We ran r2SCAN on ordered In0.6Al0.3Ga0.1P [Pm] and found that its formation energy is -0.5 eV atom⁻¹. When the (11-20) surface of CaAg2S2 [P-3m1] (8.3 Å film) is calculated with HISS (remark: doubtful: it includes the strain energy of another functional's geometry), the specific surface energy is 0.6 J/m2. We ran TM on a neutral In vacancy (10-fold site) in Sr2In3 [Fdd2] (30-atom cell) and found that its electronic DOS in a window of about ±0.4 eV centered on the Fermi energy is 0.583 states/eV per atom. When a Sb-on-Cu substitution (Sb_{Cu}) in 2H-cuprous aluminate [P63/mmc] (substituted fraction x = 1/8) is calculated with MS2 (remark: doubtful: the moment doesn't fit the electron count, so bands are partly filled on this k-mesh), the total spin magnetic moment of the cell is 0.999 μB and the maximum spin magnetic moment on a single atom is 0.175 μB. When Rh2Ti [Pnma] is calculated with r2SCAN, the electronic DOS in a window of about ±0.4 eV centered on the Fermi energy is 0.561 states/eV per atom. When the (1 0 0) surface plane of CdZn2Te3 [Cmc21] (t_film = 6.6 Å) is calculated with SG4 (remark: doubtful: it includes the strain energy of another functional's geometry), the specific surface energy is 0.2 J/m2. When a neutral Al-on-Ir antisite in IrCuAl6 [P4/mmm] (32-atom cell, from the pure elements) is calculated with r2SCAN+rVV10, the ΔEf is 1.8 eV. When the (0 1 0) surface plane of Cr2W3V3 [Immm] (t_film = 8.5 Å) is calculated with r2SCAN, the WF is 4.8 eV. When the (1 1 0) surface plane of AgYBaSe3 [Cmcm] (t_film = 12.1 Å) is calculated with HSE12s (remark: doubtful: it includes the strain energy of another functional's geometry), the specific surface energy is 0.6 J/m2. We ran PBEsol on the neutral Ga vacancy (V_{Ga}) (site 1 of 3) in ordered Ga0.75Al0.25P0.5Sb0.5 [Pm] (32-atom simulation cell, with respect to the elemental phases) and found that its ΔEf is 1.8 eV. We ran PET-OMat-S (machine-learned potential) on the (1 0 0) surface plane of NiRhLaP2 [P4/nmm] (t_film = 6.1 Å) and found that its specific surface energy is 1.1 J/m2. When Ba2SiSe2S2 [P21/m] is calculated with HSE06, the formation energy is -1.7 eV atom⁻¹. We ran LDA on the neutral N vacancy (V_{N}) (next to 3 Al) in ordered In1.5Al1.5N2As [Cm] (36-atom simulation cell, with respect to the elemental phases) (remark: doubtful: it includes the strain energy of another functional's geometry) and found that its ΔEf is 0.6 eV. We ran HSE06 on neutral antisite Ta on the Hf sublattice (Ta_{Hf}) in a sheet of TaHf2Se6 (supercell size: 36 atoms) and found that its WF is 5.1 eV. We ran LDA on the (1 1 0) surface plane of ZnIrCrTi [F-43m] (t_film = 4.3 Å) and found that its electronic DOS in a window of about ±0.2 eV centered on the Fermi energy is 0.890 states/eV per atom, its near-EF spin polarization is -6.66 % and its maximum spin magnetic moment on a single atom is 2.877 μB. When Mn substituting for Ni (site 2 of 2) in TiWNi2Si2 [P21/m] (1 in 8) is calculated with optB86b-vdW, the electronic DOS in a window of about ±0.4 eV centered on the Fermi energy is 0.594 states/eV per atom. We ran HISS on neutral antisite Ga on the Ir sublattice (Ga_{Ir}) in Ga2IrZr [Cmcm] (supercell size: 32 atoms) and found that its electronic DOS in a window of about ±0.4 eV centered on the Fermi energy is 0.207 states/eV per atom. We ran r2SCAN on a W-on-Cd substitution (W_{Cd}) in rock-salt cadmium sulphide (substituted fraction x = 1/16) (remark: doubtful: the moment doesn't fit the electron count, so bands are partly filled on this k-mesh) and found that its total spin magnetic moment of the cell is 3.698 μB and its maximum spin magnetic moment on a single atom is 2.008 μB. When MnCu4Te4 [I-42m] is calculated with HSE06, the maximum spin magnetic moment on a single atom is 4.327 μB. When FeMnBaAs2 [I-4m2] is calculated with r2SCAN+rVV10, the maximum spin magnetic moment on a single atom is 3.901 μB. We ran r2SCAN on a neutral B vacancy in YPd3AuB [P-31m] (36-atom cell) and found that its electronic DOS in a window of about ±0.4 eV centered on the Fermi energy is 0.342 states/eV per atom. We ran HSE06 on the (1 0 0) surface plane of GaZnAu2La [I-4m2] (t_film = 8.6 Å) and found that its electronic DOS in a window of about ±0.2 eV centered on the Fermi energy is 0.518 states/eV per atom. We ran PBEsol on GaZnPdRu [F-43m] and found that its formation energy is -0.4 eV atom⁻¹. We ran MACE-MPA-0 (machine-learned potential) on a Hf-on-Zr substitution (Hf_{Zr}) (site 2 of 3) in Ta4Zr3C7 [Cm] (substituted fraction x = 1/9) and found that its substitutional energy is -0.3 eV.